DFT results

monoclinic ordered Ge0.25Si0.75 [P2/m], substitutional P on the Si site (PSi) (next to 4 Si), 1 in 24
functional: optB88-vdW
calculated widest gap near the Fermi level: 0.354 eV
calculated gap between filled and empty levels: 0.000 eV

ordered Zr0.5Ti0.5Te1.25Se0.75, 2D sheet
functional: DFT (PBEsol)
energy of mixing from ZrTiSe4 and ZrTiTe4 as such sheets: 4.746 meV/atom

monoclinic WP2 (100), 14.8 Å film
functional: DFT (PBEsol)
mean distance to the nearest neighbour: 2.399 Å
distance between the film's outermost nuclei: 13.13 Å
shortest distance between two atoms: 2.204 Å

PtCuAl4 [Cmme], (110) surface, 6.6 Å film
functional: DFT (PBEsol)
surface energy: 1.32 J/m2

tetragonal MoTiN (100) [I-4m2], 8.5 Å film
functional: DFT (PBE)
mean distance to the nearest neighbour: 2.052 Å
distance between the film's outermost nuclei: 6.892 Å
shortest distance between two atoms: 2.003 Å

Heusler Co2MnSi (110) [Fm-3m], 7.9 Å film
functional: DFT (PBEsol)
net moment: 1.09 μB/atom

trigonal Cd6S3SeTe2 [P3m1], substitutional P on the Te site (PTe) (site 1 of 2), 1 in 6
functional: PBE+D3
remark: doubtful
net spin moment of the cell: 0.406 μB
largest spin moment on one atom: 0.045 μB

fluorite-type CoSi2 [Fm-3m], (110) surface, 9.4 Å film
functional: DFT-LDA
work function: 5.09 eV
lab value: CoSi2 (Fm-3m): work function = 4.55 eV (polycrystal)

rhombohedral ordered ScIn0.5Ga0.5O3 [R3]
functional: DFT-LDA
remark: doubtful: it includes the strain energy of another functional's geometry
energy of formation: -2.93 eV/atom

orthorhombic ordered Cd0.25Zn0.75O [Amm2]
functional: MACE-MPA-0 (machine-learned potential)
energy of formation: -1.42 eV/atom

cubic FeCo3 [Pm-3m]
functional: DFT (PBE)
net moment: 1.79 μB/atom

rhombohedral ordered In0.5Ga0.5As0.5Sb0.5 [R3m]
functional: revPBE
calculated gap between filled and empty levels: 0.000 eV

wurtzite ZnTe (10-10) [P63mc], 7.5 Å film
functional: PW91
ionization energy: 5.32 eV
lab value: ZnTe (phase not stated): ionisation energy = 5.76 eV (photothreshold)

L10 VIr [P4/mmm], neutral B interstitial, under +0.75% of biaxial strain in the (001) plane, 32-atom cell, Ir-rich
functional: DFT-LDA
remark: doubtful: it includes the strain energy of another functional's geometry
defect formation energy: -0.27 eV

PtPdGeSi [Pmn21], (100) surface, 3.6 Å film
functional: PET-OMat-S (machine-learned potential)
surface energy: 0.87 J/m2

trigonal ordered ZnS0.5Se0.5 (11-20) [P3m1], 7.8 Å film
functional: DFT (PBEsol)
surface energy: 0.38 J/m2